β-Si3N4(0001) (F: 6.0 nm⁻², NH: 6.0 nm⁻²), etch step (*N)2(*NH)SiF + HF(g) → (*N)(*NH)SiF2 + *NH (HF breaking the Si-N back bond (to *N)), A_cell = 1.50 nm² by transition-state theory on r2SCAN+rVV10 (remark: this method missed its lab check on barriers) -> log10 of the rate of crossing the barrier in s⁻¹ (from the gas at 1 Torr, per free site, 25 °C) -11.9, log10 of the rate of crossing the barrier in s⁻¹ (from the gas at 1 Torr, per free site, 250 °C) -5.9, log10 of the rate of crossing the barrier in s⁻¹ (from the gas at 1 Torr, per free site, 600 °C) -2.7, log10 of the rate constant of crossing the barrier in s⁻¹ (from the adsorbed state, 25 °C) -5.9, log10 of the rate constant of crossing the barrier in s⁻¹ (from the adsorbed state, 250 °C) 1.3